hafnium nickel silicide (Hf3Ni2Si3) [Cmcm, No. 63], +2% biaxial strain parallel to (001), zero out-of-plane strain / DFT (PBE) / mean distance to the nearest neighbour 2.493 Å / shortest distance from Si to its first shell of neighbours 2.323 Å / longest distance from Si to its first shell of neighbours 2.988 Å
Zn2SiO4 [I-42d], +3.6% uniaxial strain along [001], other dimensions held / DFT (PBEsol) / mean distance to the nearest neighbour 1.751 Å / shortest distance from O to its first shell of neighbours 1.659 Å / longest distance from O to its first shell of neighbours 1.659 Å
CoCrGe2 [P21], -3% uniaxial strain along [001], other dimensions held / DFT (PBE) / mean distance to the nearest neighbour 2.380 Å / shortest distance from Co to its first shell of neighbours 2.357 Å / longest distance from Co to its first shell of neighbours 2.954 Å
Ba2ZrTiO6 [P4/mmm], -2.4% biaxial strain in the (110) plane, other dimensions held / DFT (PBE) / mean distance to the nearest neighbour 2.165 Å / shortest distance from Zr to its first shell of neighbours 2.030 Å / longest distance from Zr to its first shell of neighbours 2.121 Å